| formula | method | remark | G_ads (harmonic), 10 Pa, 200 °C [eV] | G_ads (harmonic), 10 Pa, 300 °C [eV] | G_ads (harmonic), 10 Pa, 400 °C [eV] |
|---|---|---|---|---|---|
| MoO2Cl2 adsorbed on the Mo(110) surface | RPBE//rev-vdW-DF2 | the same calculation in rev-vdW-DF2 missed its lab check on binding energies | -1.47 | -1.19 | -0.91 |